Task: estimate the r²SCAN+rVV10 result for CF$_2$ on the unpassivated, Ti-terminated (111) surface of TiN (coverage 1.08 per nm², reacted: split into CF (on Ti) and F (on Ti), 1 C-F bond opened) (remark: this method missed its lab check; the slab's magnetism is unchecked; the slab's magnetism is probably much exaggerated; other products may be lower).
Answer: adsorption energy of the reacted state relative to the gas-phase molecule (negative if exothermic) -6.50 eV